Calculated properties

formula; symmetry; theory; me* [m_e]
Li2Fe2SiO6; C222; r²SCAN+U; 40.00
Cl6 Ga1 Tl1 Zr1; P-31c, trigonal; r²SCAN+rVV10; 4.20
Br6 Mg1 Pu2; C2/m, monoclinic; r²SCAN+rVV10; 7.80
At2 Fr2 O1 Rb2; I4/mmm, tetragonal; r²SCAN+rVV10; 0.28
Cs4 I5 Rb1; Immm, orthorhombic; r²SCAN+rVV10; 0.36
Ac1 Cu1 O6 Pu1; C2, monoclinic; r2SCAN; 17.00
F8 Si1 Zn2; C2/m, monoclinic; r2SCAN; 0.53
C₃H₉ClOPdS; P2₁/c, monoclinic; r²SCAN+rVV10; 9.10
Ag3 As1 Ca2 O6; C2/m, monoclinic; r2SCAN; 0.48
Ag1 F6 P1; Fm-3m, cubic; r2SCAN; 0.65
Rb3Dy2HoO6; C2/m; r2SCAN; 0.58
Cs1 F7 Xe1; P2₁3, cubic; r2SCAN; 37.00
Ni2TiO4; Fd-3m; r²SCAN+U; 2.50
Ca₂Al(OH)₆I·2H₂O; P1, triclinic; r²SCAN+rVV10; 0.48
Br6 Cs2 Cu1 Y1; Fm-3m, cubic; r²SCAN+rVV10; 0.52
colusite-type Cu₁₃TiSb₃S₁₆; -; r2SCAN; 0.10